Relaxed structures from a DFT study of these cases:
- an As vacancy with added H near the interface of Al2O3 on In-terminated InAs(001)
- an As vacancy near the interface of Al2O3 on In-terminated InAs(001)

They can include metastable forms and reference structures, such as a clean host or a free molecule. Learned potentials proposed many of the starting structures, and made any amorphous part.

A periodic cell (Al62As40H3In48O104, charge +1), relaxed in r2SCAN:
257
Lattice="12.2171 0 0 0 12.2171 0 -0.1269 -0.2775 28.9809" pbc="T T T"
In 3.281 5.418 0.001
O 10.118 10.037 0.027
In 2.7 0.176 0.315
In 11.932 9.028 0.422
In 8.956 6.124 0.51
In 6.294 8.707 0.465
In 6.166 2.954 0.565
In 9.193 11.869 0.603
As 1.386 4.169 1.432
As 4.442 7.292 1.628
As 1.452 10.563 1.734
As 10.734 1.322 1.894
As 4.41 1.485 1.855
As 7.386 10.584 1.947
As 10.655 7.39 2.025
As 7.561 4.554 2.074
In 2.973 8.935 3.147
In 0.086 5.785 3.211
In 9.177 2.934 3.338
In 2.867 3.011 3.319
In 9.081 9.054 3.302
In 5.92 6.007 3.446
In 0.044 12.049 3.411
In 5.92 12.148 3.397
As 7.556 1.423 4.832
As 1.508 7.421 4.781
As 4.397 10.523 4.816
As 1.489 1.415 4.919
As 4.42 4.445 4.932
As 10.723 4.411 4.868
As 7.588 7.524 4.887
As 10.652 10.515 4.854
In 5.781 8.806 6.2
In 12.161 8.925 6.334
In 9.127 12.105 6.288
In 6.021 2.914 6.391
In 9.12 5.918 6.355
In 2.949 12.055 6.426
In 12.152 2.887 6.454
In 2.943 5.98 6.47
As 4.498 1.369 7.917
As 10.586 1.375 7.93
As 7.569 4.432 7.897
As 10.635 7.419 7.904
As 1.412 10.507 7.888
As 1.434 4.425 7.982
As 4.518 7.476 8.03
As 7.694 10.687 8.098
H 8.547 11.6 8.973
In 12.101 12.027 9.426
In 2.968 2.881 9.467
In 9.054 2.904 9.462
In 6.082 5.899 9.514
In 12.08 5.884 9.514
In 9.136 8.882 9.501
In 2.983 9.092 9.454
In 5.925 -0.074 9.586
As 1.496 7.453 10.855
As 1.401 1.353 10.965
As 4.53 4.347 10.999
As 7.572 7.438 11.049
As 10.623 10.5 10.972
As 7.535 1.446 11.053
As 10.555 4.359 11.082
As 4.452 10.574 11.075
In 2.968 5.933 12.408
In 0.049 8.992 12.383
In 6.021 8.995 12.54
In 9.098 12.07 12.477
In 2.937 -0.041 12.589
In 12.099 2.793 12.584
In 9.111 5.96 12.648
In 6.016 2.908 12.678
As 4.381 7.485 13.932
As 10.838 7.493 13.911
As 1.442 4.416 13.971
As 1.405 10.565 14.002
As 7.489 10.654 13.952
As 10.644 1.206 14.185
As 4.45 1.387 14.231
As 7.463 4.526 14.221
In 9.208 9.142 15.172
In 8.778 2.58 15.383
In 3.184 3.291 15.546
In 0.014 5.937 15.535
In 2.927 9.129 15.549
H 8.233 7.698 15.63
In 5.734 5.997 15.671
In 5.878 11.879 15.736
In 11.995 11.674 15.752
O 7.195 1.326 16.01
O 4.739 10.083 16.122
O 10.996 9.895 16.268
O 4.005 5.013 16.527
O 10.889 5.104 16.748
O 6.392 7.548 16.938
O 1.389 6.716 16.989
O 3.783 7.703 17.141
O 1.185 0.068 17.23
Al 5.171 8.768 17.226
O 2.378 2.612 17.348
O 8.308 9.801 17.273
O 8.925 2.667 17.427
O 1.739 9.624 17.486
Al 3.031 6.108 17.605
O 9.745 7.719 17.591
Al 7.957 8.061 17.605
Al 9.794 5.941 17.735
Al 7.25 1.362 17.782
O 11.448 1.762 17.784
O 8.142 5.336 17.796
O 5.998 0.083 17.946
Al 0.919 1.678 17.936
Al 10.729 9.194 17.861
Al 1.317 8.072 18.138
Al 1.85 11.141 18.397
O 8.649 0.462 18.451
Al 8.665 10.955 18.535
Al 8.202 3.787 18.571
O 5.713 9.633 18.614
Al 9.974 1.754 18.714
O 6.71 2.797 18.737
O 10.428 10.671 18.804
O 11.991 8.463 18.924
O 3.42 11.472 18.931
Al 2.926 3.135 18.971
O 2.601 4.874 18.962
Al 5.097 11.242 19.007
O 2.428 7.354 19.303
O 7.571 7.703 19.333
O 5.51 5.137 19.438
O 10.005 5.882 19.479
O 1.582 2.126 19.599
O 9.193 3.047 19.862
Al 6.367 6.514 19.915
O 0.778 11.531 19.886
O 8.035 10.225 19.961
O 4.22 2.647 20.096
Al 5.786 3.549 20.058
Al 6.567 9.171 20.209
Al 11.185 11.521 20.159
O 10.608 0.947 20.311
O 0.226 6.192 20.34
Al 1.936 5.701 20.43
O 5.263 7.837 20.358
O 11.539 3.405 20.469
Al 11.124 5.052 20.535
Al 3.552 7.924 20.545
Al 11.635 7.835 20.58
Al 9.056 6.632 20.83
O 5.543 10.795 20.775
Al 0.82 2.803 21.039
O 9.892 8.174 20.957
O 2.971 9.429 21.241
O 7.457 6.088 21.26
Al 1.533 -0.052 21.419
Al 10.088 2.411 21.364
Al 8.927 9.748 21.439
O 3.089 6.523 21.504
O 10.606 10.547 21.534
O 3.29 0.095 21.628
O 6.688 3.598 21.584
O 1.711 4.233 21.574
O 5.919 1.099 21.663
Al 4.219 1.656 21.651
O 10.113 5.547 21.875
O 7.353 8.821 21.944
Al 4.084 10.662 21.936
O 0.301 8.289 21.978
O 0.829 1.41 22.108
Al 6.594 11.753 22.247
O 8.274 11.186 22.347
O 8.766 1.696 22.351
Al 1.662 9.347 22.523
O 0.846 10.945 22.475
Al 7.069 2.19 22.61
Al 7.086 5.163 22.728
O 3.826 2.715 22.945
O 10.989 2.99 22.922
O 5.279 5.187 22.999
Al 4.032 6.427 22.965
Al 11.421 10.78 23.107
O 4.825 7.939 23.169
O 5.361 10.951 23.182
Al 8.982 0.221 23.443
Al 1.5 4.588 23.354
O 0.13 5.627 23.411
Al 6.539 8.172 23.393
O 10.855 0.234 23.511
O 8.47 4.359 23.52
Al 12.073 1.713 23.649
Al 10.441 4.982 23.586
O 3.018 10.407 23.606
O 7.156 0.599 23.793
Al 0.017 7.442 23.795
Al 4.791 3.751 23.918
O 1.794 8.238 23.856
O 2.842 5.581 24.038
O 7.231 6.637 23.986
O 6.345 2.873 24.192
O 11.496 9.384 24.186
O 1.074 3.152 24.278
O 10.473 6.749 24.302
Al 4.262 11.335 24.454
O 8.945 11.36 24.943
O 6.584 9.1 24.975
O 4.498 0.711 25.068
Al 8.348 3.645 25.122
Al 2.694 9.183 25.07
O 0.654 0.904 25.235
Al 6.496 1.301 25.337
O 10.083 4.151 25.336
Al 7.504 10.489 25.534
O 4.514 4.541 25.553
Al 3.402 5.956 25.716
O 0.363 7.521 25.695
Al 7.347 6.428 25.777
O 3.59 7.754 25.78
O 4.224 10.171 25.786
O 8.182 2.027 25.902
Al 1.324 2.47 25.878
Al 12.008 9.282 25.903
Al 10.483 6.922 26.035
O 1.458 10.149 26.016
O 7.274 4.647 26.163
Al 5.224 8.449 26.177
O 6.467 11.756 26.23
O 11.409 10.926 26.419
Al 0.705 11.785 26.408
O 8.777 7.143 26.496
Al 9.73 11.202 26.531
Al 4.11 1.417 26.641
O 5.883 6.895 26.585
O 5.661 2.265 26.734
O 2.773 2.409 26.755
Al 5.684 4.07 26.771
Al 10.909 4.042 26.867
O 8.457 9.991 26.927
O 0.18 3.122 27.021
O 10.771 8.452 26.988
O 2.296 5.638 27.052
O 11.41 5.72 27.083
Al 5.127 10.997 27.116
Al 0.771 6.595 27.171
Al 8.742 1.8 27.599
O 9.563 0.245 27.69
O 5.521 9.417 27.724
O 4.062 -0.008 27.75
Al 9.11 8.592 27.768
O 0.973 0.358 27.994
O 10.057 2.925 27.952
H 9.073 5.039 28.019
O 5.035 4.269 28.405
O 0.998 7.568 28.554
In 11.931 2.025 28.793
O 7.578 1.54 28.853
O 8.033 7.743 28.941

A periodic cell (Al62As40H3In48O104, charge +1), relaxed in r2SCAN:
257
Lattice="12.2171 0 0 0 12.2171 0 -0.1269 -0.2775 28.9809" pbc="T T T"
In 3.285 5.425 0.001
O 10.124 10.038 0.001
In 2.689 0.169 0.316
In 11.932 9.035 0.439
In 8.949 6.122 0.519
In 6.3 8.724 0.482
In 6.167 2.949 0.565
In 9.185 11.862 0.596
As 1.38 4.174 1.417
As 4.434 7.302 1.616
As 1.452 10.559 1.749
As 4.409 1.477 1.846
As 10.723 1.319 1.886
As 10.645 7.399 2.028
As 7.393 10.591 1.963
As 7.552 4.548 2.074
In 0.082 5.79 3.196
In 2.996 8.947 3.169
In 9.165 2.925 3.337
In 2.858 3.005 3.298
In 9.061 9.033 3.337
In 5.908 6.016 3.435
In 0.014 12.037 3.407
In 5.894 12.136 3.412
As 7.565 1.399 4.838
As 1.5 7.425 4.77
As 4.438 10.473 4.836
As 1.473 1.409 4.894
As 4.408 4.439 4.907
As 10.717 4.416 4.852
As 7.52 7.537 4.875
As 10.62 10.529 4.877
In 9.11 5.977 6.279
In 12.155 8.936 6.317
In 6.023 2.914 6.352
In 12.146 2.883 6.422
In 2.958 5.996 6.441
In 6.026 9.04 6.401
In 2.964 12.043 6.355
In 9.071 12.066 6.366
As 7.56 4.487 7.834
As 4.494 1.361 7.874
As 10.585 1.37 7.923
As 1.434 4.425 7.948
As 10.613 7.446 7.893
As 4.543 7.497 7.943
As 1.432 10.514 7.864
As 7.559 10.556 7.941
In 2.984 2.888 9.419
In 9.104 3.01 9.35
In 9.062 8.956 9.414
In 3.024 9.072 9.394
In 5.96 12.037 9.417
In 12.156 12.065 9.389
In 6.057 5.941 9.457
In 12.082 5.897 9.463
As 7.323 1.66 10.805
As 1.53 7.438 10.804
As 10.688 10.463 10.89
As 1.444 1.359 10.954
As 4.531 4.366 10.967
As 7.594 7.44 11.005
As 4.479 10.579 11.027
As 10.57 4.374 11.068
H 8.326 0.789 11.56
In 0.096 8.946 12.334
In 2.984 5.945 12.383
In 12.145 2.814 12.534
In 6.028 8.972 12.471
In 2.968 -0.062 12.557
In 9.123 5.981 12.618
In 5.955 2.967 12.709
In 9.477 11.743 12.788
As 4.412 7.481 13.919
As 10.85 7.511 13.889
As 7.454 10.665 13.931
As 1.453 4.438 13.959
As 1.429 10.54 13.971
As 4.431 1.39 14.234
As 7.486 4.533 14.211
As 10.756 1.265 14.27
In 9.193 9.125 15.166
In 8.775 2.578 15.384
In 0.016 5.951 15.522
H 8.2 7.693 15.535
In 2.946 9.109 15.536
In 3.173 3.309 15.551
In 5.75 5.996 15.678
In 12.061 11.628 15.766
In 5.855 11.904 15.752
O 7.208 1.315 16.012
O 4.756 10.086 16.105
O 10.998 9.884 16.257
O 4.013 5.022 16.531
O 10.888 5.111 16.728
O 6.418 7.561 16.926
O 1.401 6.725 16.973
O 3.804 7.708 17.131
O 1.207 0.07 17.242
Al 5.189 8.775 17.217
O 2.379 2.617 17.349
O 8.328 9.798 17.272
O 8.928 2.662 17.427
O 1.735 9.626 17.476
Al 3.038 6.12 17.611
O 9.727 7.712 17.562
Al 7.952 8.073 17.642
Al 9.786 5.933 17.72
Al 7.261 1.363 17.786
O 11.455 1.765 17.787
O 8.138 5.324 17.778
Al 10.717 9.189 17.85
O 6 0.09 17.949
Al 0.924 1.679 17.943
Al 1.309 8.073 18.128
Al 1.86 11.133 18.406
O 8.655 0.46 18.455
Al 8.675 10.956 18.539
Al 8.205 3.784 18.573
O 5.742 9.637 18.603
Al 9.983 1.752 18.718
O 6.712 2.797 18.733
O 10.437 10.668 18.798
O 11.977 8.449 18.906
O 3.435 11.454 18.923
Al 2.927 3.138 18.974
O 2.601 4.876 18.959
Al 5.111 11.238 19.013
O 2.431 7.357 19.285
O 7.574 7.691 19.349
O 5.509 5.135 19.433
O 9.996 5.877 19.466
O 1.587 2.126 19.602
O 9.195 3.043 19.861
Al 6.358 6.51 19.929
O 0.785 11.526 19.886
O 8.043 10.214 19.957
O 4.223 2.643 20.09
Al 5.787 3.547 20.055
Al 6.566 9.172 20.22
Al 11.191 11.515 20.16
O 10.613 0.941 20.31
O 0.221 6.187 20.324
O 5.257 7.841 20.342
Al 1.929 5.694 20.43
O 11.54 3.4 20.46
Al 11.119 5.046 20.523
Al 3.547 7.924 20.54
Al 11.632 7.829 20.571
Al 9.051 6.625 20.828
O 5.547 10.784 20.775
Al 0.819 2.801 21.043
O 9.891 8.167 20.951
O 2.968 9.431 21.23
O 7.453 6.083 21.265
Al 1.537 -0.054 21.424
Al 10.089 2.405 21.366
Al 8.93 9.742 21.441
O 3.084 6.521 21.494
O 10.608 10.54 21.53
O 3.294 0.089 21.619
Al 4.22 1.65 21.646
O 6.689 3.594 21.578
O 1.708 4.232 21.572
O 5.92 1.094 21.657
O 10.11 5.539 21.864
O 7.354 8.816 21.943
Al 4.084 10.654 21.939
O 0.306 8.287 21.958
O 0.83 1.406 22.108
O 8.766 1.69 22.347
O 8.275 11.182 22.341
Al 6.597 11.753 22.255
Al 1.659 9.345 22.513
O 0.844 10.943 22.473
Al 7.069 2.188 22.607
Al 7.079 5.156 22.732
O 3.818 2.711 22.934
O 10.992 2.985 22.914
O 5.27 5.18 22.99
Al 4.025 6.424 22.96
O 4.823 7.937 23.141
Al 11.42 10.776 23.106
O 5.363 10.946 23.181
Al 8.981 0.215 23.445
Al 1.496 4.587 23.354
O 0.127 5.627 23.4
Al 6.534 8.165 23.392
O 10.853 0.23 23.506
O 8.466 4.35 23.516
Al 10.441 4.981 23.581
O 3.021 10.403 23.596
Al 12.074 1.709 23.651
O 7.155 0.594 23.788
Al 0.017 7.441 23.793
O 1.796 8.233 23.841
Al 4.782 3.744 23.913
O 2.839 5.58 24.035
O 7.221 6.628 23.982
O 6.335 2.866 24.18
O 11.498 9.373 24.172
O 1.07 3.151 24.275
O 10.469 6.745 24.291
Al 4.262 11.329 24.454
O 8.94 11.347 24.939
O 6.575 9.09 24.971
O 4.49 0.709 25.058
Al 8.351 3.641 25.122
Al 2.687 9.179 25.064
O 0.65 0.904 25.228
Al 6.49 1.297 25.332
O 10.084 4.15 25.329
O 4.509 4.531 25.546
Al 7.495 10.48 25.532
Al 3.405 5.953 25.716
O 0.37 7.521 25.683
Al 7.333 6.417 25.774
O 3.586 7.752 25.767
O 4.218 10.166 25.784
O 8.18 2.02 25.891
Al 1.319 2.469 25.877
Al 12.003 9.276 25.895
Al 10.467 6.915 26.025
O 1.453 10.149 26.002
O 7.269 4.637 26.157
Al 5.216 8.443 26.181
O 6.455 11.749 26.218
O 11.403 10.923 26.4
Al 0.699 11.782 26.402
O 8.763 7.132 26.487
Al 9.724 11.186 26.532
Al 4.105 1.409 26.636
O 5.862 6.877 26.568
O 5.655 2.257 26.723
O 2.771 2.406 26.747
Al 5.677 4.06 26.768
Al 10.904 4.042 26.866
O 8.442 9.982 26.925
O 0.175 3.121 27.017
O 2.294 5.642 27.048
O 10.754 8.449 26.956
O 11.408 5.722 27.068
Al 5.121 10.99 27.116
Al 0.767 6.599 27.162
Al 8.738 1.791 27.591
O 4.053 -0.015 27.744
O 9.557 0.236 27.68
O 5.519 9.409 27.722
Al 9.106 8.585 27.762
O 10.051 2.919 27.941
O 0.968 0.355 27.985
H 9.093 5.048 28.023
O 5.031 4.261 28.399
O 0.985 7.586 28.535
O 7.568 1.529 28.838
In 11.928 2.025 28.793
O 8.026 7.738 28.932

A periodic cell (Al62As40H3In48O104, net moment 1 μB), relaxed in r2SCAN:
257
Lattice="12.2171 0 0 0 12.2171 0 -0.1269 -0.2775 28.9809" pbc="T T T"
In 3.283 5.443 0.026
O 10.126 10.041 0.005
In 2.679 0.174 0.334
In 8.946 6.143 0.549
In 6.299 8.738 0.504
In 11.928 9.041 0.481
In 6.161 2.967 0.596
In 9.198 11.859 0.625
As 1.38 4.189 1.445
As 4.437 7.313 1.646
As 1.444 10.572 1.784
As 10.738 1.325 1.901
As 4.394 1.489 1.86
As 7.398 10.594 1.99
As 7.543 4.571 2.1
As 10.633 7.418 2.071
In 0.075 5.804 3.235
In 2.989 8.955 3.205
In 2.857 3.017 3.337
In 9.191 2.959 3.333
In 9.055 9.046 3.409
In 5.859 12.123 3.421
In 5.896 6.022 3.484
In 0.006 12.043 3.461
As 7.555 1.418 4.799
As 1.492 7.437 4.802
As 1.482 1.415 4.931
As 10.716 4.424 4.889
As 7.512 7.533 4.925
As 4.428 10.476 4.875
As 10.588 10.569 4.938
As 4.415 4.429 4.954
In 9.099 5.966 6.344
In 6.04 2.897 6.441
In 12.139 8.955 6.352
In 2.968 12.05 6.418
In 12.152 2.891 6.462
In 2.953 5.998 6.474
In 6.015 9.04 6.451
In 9.024 12.113 6.481
H 7.563 1.331 7.182
As 4.493 1.357 7.947
As 7.567 4.476 7.912
As 10.612 7.449 7.924
As 1.429 10.51 7.901
As 10.615 1.388 7.975
As 1.43 4.439 7.984
As 4.526 7.496 7.983
As 7.537 10.534 7.999
In 3.017 9.077 9.446
In 12.133 12.033 9.441
In 2.964 2.89 9.465
In 9.05 2.925 9.45
In 6.05 5.948 9.504
In 12.071 5.904 9.507
In 9.082 8.968 9.462
In 6.042 12.109 9.516
As 1.49 7.47 10.854
As 1.41 1.368 10.985
As 7.551 1.453 11.042
As 4.525 4.363 10.997
As 7.576 7.464 11.038
As 10.605 10.528 10.961
As 4.481 10.608 11.04
As 10.551 4.376 11.084
In 2.956 5.942 12.402
In 0.022 8.999 12.363
In 6.012 9.013 12.512
In 9.099 12.091 12.478
In 2.96 -0.045 12.57
In 12.09 2.807 12.582
In 9.099 5.977 12.632
In 6.01 2.906 12.656
As 4.379 7.497 13.924
As 10.826 7.502 13.912
As 7.486 10.66 13.947
As 1.435 4.425 13.978
As 1.405 10.568 13.98
As 10.644 1.218 14.197
As 4.453 1.389 14.23
As 7.457 4.529 14.21
In 9.203 9.155 15.17
In 8.77 2.59 15.385
In 3.181 3.291 15.538
In 0.003 5.946 15.535
In 2.925 9.136 15.531
In 5.728 6.005 15.653
H 8.232 7.711 15.658
In 12.004 11.671 15.732
In 5.882 11.88 15.73
O 7.194 1.331 16.019
O 4.727 10.09 16.131
O 10.992 9.903 16.273
O 4.003 5.016 16.523
O 10.885 5.12 16.762
O 6.376 7.55 16.941
O 1.382 6.716 16.998
O 1.173 0.077 17.233
O 3.765 7.708 17.154
Al 5.155 8.77 17.23
O 8.293 9.813 17.275
O 2.378 2.619 17.351
O 8.921 2.673 17.434
O 1.735 9.633 17.488
Al 3.025 6.105 17.593
O 9.738 7.731 17.608
Al 7.947 8.07 17.595
Al 9.788 5.954 17.749
Al 7.248 1.365 17.788
O 11.449 1.791 17.804
O 8.139 5.344 17.814
Al 0.917 1.688 17.938
Al 10.73 9.2 17.864
O 5.998 0.085 17.954
Al 1.322 8.079 18.139
Al 1.843 11.15 18.396
O 8.648 0.468 18.459
Al 8.658 10.96 18.539
Al 8.2 3.791 18.579
O 5.696 9.636 18.621
Al 9.971 1.762 18.721
O 6.708 2.799 18.746
O 10.42 10.672 18.81
O 11.991 8.466 18.925
O 3.411 11.486 18.935
Al 2.926 3.143 18.972
O 2.601 4.882 18.964
Al 5.088 11.247 19.009
O 2.412 7.365 19.324
O 7.559 7.715 19.327
O 5.507 5.14 19.445
O 10.004 5.89 19.493
O 1.584 2.134 19.604
O 9.191 3.055 19.871
Al 6.366 6.519 19.912
O 0.77 11.538 19.888
O 8.028 10.232 19.967
O 4.218 2.652 20.1
Al 5.784 3.553 20.063
Al 6.56 9.174 20.209
Al 11.178 11.525 20.163
O 10.601 0.95 20.319
O 0.22 6.193 20.348
Al 1.934 5.712 20.432
O 5.258 7.837 20.365
O 11.536 3.406 20.489
Al 11.12 5.053 20.545
Al 11.632 7.837 20.578
Al 3.549 7.928 20.555
Al 9.057 6.63 20.848
O 5.536 10.801 20.78
Al 0.824 2.81 21.044
O 9.888 8.175 20.968
O 2.969 9.437 21.245
O 7.454 6.091 21.261
Al 1.527 -0.044 21.421
Al 10.082 2.413 21.374
Al 8.92 9.75 21.443
O 3.088 6.524 21.513
O 10.6 10.55 21.537
O 3.283 0.102 21.632
O 6.684 3.6 21.59
O 1.711 4.241 21.578
O 5.913 1.104 21.672
Al 4.214 1.661 21.656
O 10.107 5.54 21.886
O 7.347 8.824 21.948
Al 4.078 10.669 21.942
O 0.298 8.295 21.974
O 0.821 1.417 22.113
Al 6.589 11.756 22.254
O 8.759 1.695 22.357
O 8.268 11.186 22.356
Al 1.656 9.354 22.522
O 0.84 10.952 22.476
Al 7.064 2.194 22.62
Al 7.079 5.164 22.731
O 3.816 2.721 22.947
O 10.976 2.995 22.94
O 5.272 5.187 23.009
Al 4.027 6.429 22.976
Al 11.416 10.783 23.109
O 4.82 7.942 23.172
O 5.356 10.953 23.188
Al 1.501 4.594 23.36
O 0.13 5.631 23.415
Al 6.533 8.175 23.398
Al 8.974 0.22 23.455
O 10.848 0.236 23.513
O 8.456 4.354 23.529
Al 10.441 4.976 23.596
O 3.011 10.413 23.61
Al 12.066 1.717 23.657
O 7.15 0.598 23.801
Al 0.017 7.446 23.802
Al 4.781 3.751 23.929
O 1.793 8.241 23.85
O 7.227 6.638 23.984
O 2.84 5.586 24.051
O 6.331 2.868 24.197
O 11.494 9.386 24.183
O 1.07 3.157 24.28
O 10.47 6.748 24.302
Al 4.257 11.334 24.462
O 6.575 9.1 24.979
O 8.937 11.358 24.955
O 4.484 0.711 25.071
Al 8.341 3.645 25.135
Al 2.68 9.187 25.074
O 0.64 0.912 25.238
Al 6.485 1.301 25.345
O 10.074 4.158 25.346
Al 7.492 10.49 25.542
O 4.502 4.534 25.563
Al 3.405 5.962 25.734
O 0.371 7.532 25.694
Al 7.327 6.42 25.776
O 3.574 7.763 25.786
O 4.216 10.171 25.793
O 8.175 2.026 25.908
Al 1.314 2.476 25.884
Al 11.995 9.285 25.906
Al 10.459 6.918 26.033
O 1.446 10.159 26.013
O 7.261 4.642 26.17
Al 5.21 8.451 26.185
O 6.451 11.754 26.233
O 11.397 10.932 26.416
Al 0.692 11.791 26.414
O 8.755 7.13 26.496
Al 4.099 1.41 26.649
O 5.85 6.881 26.56
Al 9.716 11.192 26.551
O 5.648 2.26 26.734
O 2.765 2.407 26.754
Al 5.67 4.061 26.784
Al 10.9 4.05 26.88
O 8.435 9.986 26.935
O 0.174 3.134 27.025
O 10.742 8.455 26.954
O 2.292 5.656 27.068
O 11.405 5.73 27.076
Al 5.116 10.994 27.129
Al 0.763 6.611 27.175
Al 8.733 1.799 27.61
O 9.538 0.238 27.702
O 5.514 9.411 27.734
O 4.046 -0.014 27.757
Al 9.102 8.589 27.768
O 0.964 0.364 27.996
O 10.053 2.921 27.953
H 9.111 5.059 28.061
O 5.025 4.269 28.415
O 0.969 7.599 28.549
In 11.94 2.045 28.812
O 7.559 1.558 28.854
O 8.019 7.748 28.937
